{"formula": "5-layer stack of BN in Ab Ca Bc Ca Ac stacking", "case": "sites lettered from the bottom, anions in capitals", "xc": "r²SCAN+rVV10", "remark": "not checked against measurements", "change in average atomic-site electrostatic potential from layer 4 to layer 5 (numbered from the bottom up) [mV]": -22.5, "transferred electron density Δn from layer 4 (lower) to layer 5 (upper) [×10¹² cm⁻²]": 0.17}